DFT results

r²SCAN run on Si-centred dangling bond with O₂Si back-bonds near the interface of SiO2 grown on Si(111), 1.4 Å into the amorphous SiO2 from interface 1, total charge +1, reaction: Si-H + H on an anion → bare Si + H2 (remark: one path at one site in one model; the same calculation in HSE06 missed its lab check) finished: energy of the transition state relative to the neutral dangling bond alone, H2 in the gas and a hole at the valence edge of Si = 0.07 eV, energy of the final state relative to the neutral dangling bond alone, H2 in the gas and a hole at the valence edge of Si = -0.44 eV
HISS run on Si(001) surface covered with Si2N2O, Si dangling bond (backed by three Si, a centre of the Pb family) near the interface, 0.8 Å into the Si from interface 1, total charge +1, reaction: among the atoms of Si-H + H in a bond of the channel, a step that breaks Si-H and forms Si-Si and H-H (remark: one path at one site in one model; a more direct path may be much lower; the H2 is bound to the site; the same calculation in HSE06 missed its lab check) finished: energy of the transition state relative to the neutral dangling bond alone, H2 in the gas and a hole at the valence edge of Si = 0.59 eV